DFT results

Formula, Symmetry, Case, Method, 4ph share of the total scattering rate of heat-carrying phonons at 600 K (HSE06 phonon BTE) [%], "κ-weighted median phonon MFP (HSE06, BTE, 600 K) [nm]"
Mg3NiO4, Pm-3m, temperature: 600, HSE06, 12.5, 78.3